Calculated properties

crystal; case; method; remark; result
O-deficient site (V_O) with added N close to the a-Al2O3/a-InGa3Zn2O8 interface; 0.7 Å into the a-Al2O3 from interface 1; TASK; "one site in one model; the same calculation in HSE06 missed its lab check"; defect level (0/-1) above EV of a-InGa3Zn2O8 1.23 eV
near-interface O vacancy with 2 N substituted for 2 O beside it, for amorphous HfO2 on amorphous InGa3Zn2O8; 0.7 Å into the a-InGa3Zn2O8 from interface 1; HISS; "one site in one model; a metastable level in HSE06; the defect moves or rebonds away from this site; includes a wider rearrangement of the stack; the same calculation in HSE06 missed its lab check"; defect level (+1/0) above EV of a-InGa3Zn2O8 2.66 eV